First-principles data

According to r2SCAN, NiAg2CuO4 (space group P2/m) (remark: doubtful: the cell isn't fully relaxed) has a density of states within about 0.4 eV of the Fermi level of 0.331 states/eV per atom, a spin polarisation near the Fermi level of 19.13 % and a largest spin moment on one atom of 0.928 μB. At the PBEsol level, the (001) surface of Cr2Ta2C3 (space group C2/m) (slab thickness = 9.7 Å) shows a surface energy of 2.56 J/m². At the r2SCAN level, neutral polonium on the beryllium site in zinc-blende BePo (32-site supercell) shows a calculated widest gap near the Fermi level of 1.155 eV and a calculated gap between filled and empty levels of 0.000 eV. At the LDA level, Sn8Ge4Pb3Si (space group Pm) (remark: doubtful: it includes the strain energy of another functional's geometry) shows an energy of mixing from Sn2GeSi and Sn2GePb in the R-3m structure of 2.823 meV/atom.